Calculated properties

h-BN in P63/mmc, vacancy of N next to interstitial H, at the measured lattice, charge +1, spin 1/2, about Cs symmetry, nucleus: N with 3 B at 1.39 to 1.47 Å, 1.39 Å from the atom with the most spin, mean of 2 alike / r2SCAN on HSE06 geometries (remark: this charge is never the stable one; in a test radical the isotropic part was over 25% off the all-electron value) / isotropic ¹⁴N hyperfine coupling a 10.5 MHz / axial ¹⁴N hyperfine coupling b (A∥ = a + 2b) 2.06 MHz